r²SCAN run on SiC (polytype 4H, P63mc) with 7.6×10²⁰ cm⁻³ of Tl impurities at 1.56% occupancy of the C sublattice, periodic array of neutral dopants, site beside 4 Si (hexagonal), at the undoped r2SCAN lattice, site symmetry 3m (remark: not checked against measurements; another form is close in energy, and other methods may prefer it) finished: mean linear lattice strain if the cell were freed = 0.591 %, lattice strain along c if the cell were freed = 0.701 %, lattice strain perpendicular to c if the cell were freed = 0.536 %, linear lattice strain per dopant density = 7.82 Å³, calculated change in the band gap from the dopants' lattice strain alone = -0.007 eV
r²SCAN run on cubic Pt (platinum) (space group Fm-3m), interstitial Br atom (Br_i), under 1 bar of Br2, if no compound forms (remark: not checked against measurements; run without spin, though r2SCAN would give the crystal moments; the small cell strains the interstitial, raising its energy) finished: log10 of the solubility in Br atoms per host atom (100 °C) = -96.5, log10 of the solubility in Br atoms per host atom (400 °C) = -55.7, log10 of the solubility in Br atoms per host atom (800 °C) = -36.8
LAK on r2SCAN geometries run on non-crystalline In–Ga–Zn oxide with [In]:[Ga]:[Zn] = 3:2:1, O atom (bonded to 3 In and 1 Zn; 2.66 Å from the defect) at an O vacancy with one H 2.3 Å away (charge -1; as H on metal; the missing O was bonded to 2 In and 2 Ga; the metals nearest to the vacant site are In at 1.8 Å, Ga at 2.2 Å, In at 2.4 Å, Ga at 2.4 Å and In at 2.8 Å) (remark: such values missed their lab check; a learned potential made the glass; metals trap two of the electrons, and in HSE06 such forms are almost never as stable as charge +1) finished: quadrupole coupling C_Q of ¹⁷O = 2.87 MHz
RPBE//rev-vdW-DF2 run on NiSi(010) surface step SiCl3CH3(ad) → SiCl2CH3(ad) + Cl(ad) (Ni/Si-terminated, cell edges b < a < c) (remark: the reactant is unbound in this method, so this means little) finished: activation barrier from the adsorbed reactant = 1.21 eV
ωB97M-V/SMD//B3LYP-D4 with no outer waters run on aqueous conversion of [Zn(C7H3NO4)(H2O)4] (octahedral, singlet, ligand bound by 1 carboxyl O and 1 ring N) to [Zn(C7H3NO4)(H2O)2] (trigonal bipyramidal, singlet, ligand bound by 2 carboxyl O and 1 ring N), balanced by liquid water; ligand, in any protonation state: dipicolinate (remark: not checked against measurements) finished: standard Gibbs energy change at 25 °C = -18.6 kJ/mol
a collision-limit estimate on r2SCAN-D4//PBE0-D3(BJ) run on gas-phase reaction Ga(CF3)Cl2 → Ga(CF3)Cl + Cl (remark: not checked against measurements) finished: log10 of an upper bound on the high-pressure rate constant in s⁻¹ (200 °C) = -27.3, log10 of an upper bound on the high-pressure rate constant in s⁻¹ (300 °C) = -19.5, log10 of an upper bound on the high-pressure rate constant in s⁻¹ (400 °C) = -14.1
RPBE run on Co diffusion along the Cu(111)/O-terminated α-quartz SiO2(0001) coincidence interface, matched at 4:1 surface cells, rotated by 0°, SiO2 strained by 2.8% and 2.8% (remark: the same calculation in r2SCAN missed its lab check; an idealized interface; may depend on the cell's width) finished: activation energy including any defect formation (along [-101]) = 1.18 eV, activation energy in the easiest direction minus the bulk's = -0.66 eV, activation energy in the easiest direction minus the bulk's, plus the segregation energy = -0.86 eV
HSE06 on r2SCAN geometries run on In2O3 (Ia-3) at a substitutional Se doping level of 1.9×10²¹/cm³ (6.25% of In positions), periodic array of neutral dopants, site beside 6 O, at the undoped r2SCAN lattice, site symmetry 1, no spin-orbit coupling (remark: not checked against measurements) finished: calculated band gap of the undoped host = 2.587 eV
binary-encounter-Bethe (BEB) theory on G0W0 levels//ωB97X-D3(BJ) run on gaseous SiH2(NMe3), name: dihydrido(trimethylamine)silicon (remark: not checked against measurements) finished: electron energy at the peak of the ionization cross section = 65 eV
B3LYP-D4/C-PCM run on breaking of the Si–O bond in the SiO2 model compound Si(OSiH3)2F-OSiH3 by ethanoic acid under aqueous conditions, 3 further explicit waters, etchant at 1 mol/L, associative path (remark: this method missed its lab check) finished: Gibbs energy rise at 25 °C (between the two points that set ωB97M-V's barrier) = 86.6 kJ/mol
r2SCAN+rVV10 run on bare Al(111) surface, gain peak (mostly the antisymmetric C-H stretch of CH3 bonded to N; the lower in wavenumber of 2 such) in the infrared difference spectrum (after less before, reacting groups only, field normal to the surface, 20 cm-1 line width) of the step SiMe3* → SiMe2* + Me* (earlier: SiMe3(NMe2) dissociates at its bond to NMe2), 1.1 nm² cell (remark: not checked against measurements; the product may have lower forms) finished: infrared intensity gained (per cell, as that of one line of the same height) = 3.1 km/mol
PBEsol on rescaled r2SCAN geometries run on trigonal Al3Pt2 (space group P-3m1), freestanding 0.21-nm-thick (01-12)-oriented thin film, 3 atomic layers, 300 K, current along [2-1-10] (remark: not checked against measurements) finished: ballistic conductance per width (Fermi level shifted by -0.2 eV) = 3.38 G₀/nm, ballistic conductance per width (Fermi level shifted by -0.1 eV) = 3.51 G₀/nm, ballistic conductance per width (Fermi level shifted by +0.1 eV) = 3.84 G₀/nm, ballistic conductance per width (Fermi level shifted by +0.2 eV) = 4.11 G₀/nm
DD-r2SCAN run on monoclinic zirconium dioxide, Zn substitutional on Zr (ZnZr), net spin 1 μB at charge -1 and 0 μB at charge -2 (remark: one charge is never the lowest (negative U); the carrier changes its orbital on the way; the host also self-traps holes; such barriers missed their lab check, and real ones can be far lower) finished: Marcus capture barrier (hole capture at charge -2) = 0.00 eV
r2SCAN+rVV10 run on Si dangling bond (backed by one Ge, one O and one Si) near the interface of HfO2/SiO2 on Si0.5Ge0.5(001) strained to Si, 0.4 Å into the Si0.5Ge0.5 from interface 4, the lower (001) face of Si0.5Ge0.5 against SiO2, total charge 0, reaction: Si-H + HF → Si-F + H2 (remark: one path at one site in one model; not checked against measurements) finished: energy of the initial state relative to the neutral passivated site alone and HF in the gas = -0.73 eV, energy of the transition state relative to the neutral passivated site alone and HF in the gas = 0.88 eV, energy of the final state relative to the neutral passivated site alone and HF in the gas = -1.71 eV, reaction energy from separated reactants to separated products = -1.41 eV
ωB97M-V/SMD//B3LYP-D4 run on cleavage of the B–N bond between B(NH2)2 and NHB(NH2)2 by HF (aq), cluster model of BN, 3 further explicit waters, etchant at 1 mol/L, associative path (remark: this method missed its lab check) finished: electronic energy of the third intermediate relative to the separated reactants (adduct) = -60.2 kJ/mol, electronic energy of the fourth transition state relative to the separated reactants (B-N breaks) = -33.3 kJ/mol, electronic energy of the product complex relative to the separated reactants = -115.7 kJ/mol
r2SCAN molecular dynamics run on α-phase Al2O3(0001), bare, one impact of a neutral 25 eV Ar atom, incident along the normal, on a line that passes 0.74 Å from O 0.1 Å below the top and 1.36 Å from Al at the top, slab at 0 K, at the moment of the greatest force on the projectile (remark: the total energy wasn't well conserved; one trajectory, not a mean) finished: kinetic energy of the projectile = 10.05 eV
GGA-PBEsol run on zinc blende AlN with Zn on 12.5% of the cation sites and Ge on 12.5% of the cation sites, stress-free, one quasi-random Al36Zn6Ge6N48 cell (remark: not checked against measurements) finished: energy relative to the wurtzite phase = -8.5 meV per formula unit
DLPNO-CCSD(T)/CBS//B3LYP-D4 plus ωB97M-V/SMD solvation with no outer waters and a literature proton hydration energy run on protolytic equilibrium [Hg(C3H3O4)(OH)(H2O)2] ⇌ H⁺ + [Hg(C3H2O4)(OH)(H2O)]⁻ + H2O in aqueous medium, ligand, in any protonation state: malonate (remark: the same calculation in ωB97M-V/SMD missed its lab check; the method's mean absolute error on like measurements is 4.4 log units) finished: pKa at 25 °C = 3.8
HISS run on F-for-O substitution in amorphous In-Ga oxide with 2 In to every 1 Ga, at an O site originally bonded to Ga at 1.87 Å, Ga at 1.89 Å, In at 2.41 Å, In at 2.47 Å (remark: a learned potential made the glass; not checked against measurements; one site in one model; one of its charges may have a lower form; includes a lasting rearrangement of the glass) finished: transition level below conduction band (+1/-1) = -0.03 eV
HSE06-D3//r2SCAN+rVV10 run on Hf(NEtMe)4 adsorbed on hydroxylated monoclinic HfO2(-111), with 2.3 terminal OH, 2.3 bridging OH and 2.3 H2O per nm², coverage 0.76 per nm², reacted: HfC12H33N4 (with H from the surface, on Hf and O) (remark: not checked against measurements; other products may be lower) finished: reactive adsorption energy from the gas (negative if exothermic) = -2.68 eV
transition-state theory on r2SCAN+rVV10 with RPBE's prefactor run on single Ti adatom at an A step (with a square microfacet) of Co(0001) (remark: this method missed its lab check on barriers; only a scale, as the barrier is under 3 kT) finished: rate per path of hopping on the terrace (250 °C) = 1.6e+11 s⁻¹, rate per path of hopping on the terrace (400 °C) = 3e+11 s⁻¹
PBEsol on r2SCAN geometries run on hexagonal Ru (ruthenium) (space group P63/mmc), Te substituting for Ru at the (10-11) coherent twin boundary (remark: not checked against measurements) finished: segregation energy (on the tighter site in the fault plane, negative if bound) = -0.475 eV
r2SCAN+rVV10 run on antipolar Pbca phase of Hf0.5Zr0.5O2 with Sr substituted on 3.12% of the cation sites and 1.56% of the O sites vacant for charge compensation, clamped to the polar phase's (111) plane at +3% biaxial strain, in its own lowest orientation, one quasi-random Zr16Hf15SrO63 cell (remark: not checked against measurements) finished: energy relative to the polar Pca21 film = 0.5 meV per formula unit
HSE run on zinc-blende SiGe, Fe substitutional on Si (FeSi), an ordered alloy, charge -1, spin 5/2, about Td symmetry, nucleus: Ge with 4 Si at 2.39 to 2.40 Å, 6.06 Å from the atom with the most spin, mean of 12 alike (remark: the ground state is unsure; the isotropic part lacks core polarization) finished: principal ⁷³Ge hyperfine value (smallest in size) = -1.02 MHz, principal ⁷³Ge hyperfine value (middle in size) = -1.05 MHz, principal ⁷³Ge hyperfine value (largest in size) = -1.63 MHz